Q: What does r2SCAN meta-GGA give for ZnGeN2 (R-3m) (+1.5% biaxial strain in the (10-10) plane, other dimensions held) (remark: doubtful)?
A: The me* is 0.34 m₀.

Task: estimate the PW91 result for Ga2AlN3 (P-3m1, trigonal) (pressure: 8 GPa).
Answer: me* 0.29 m₀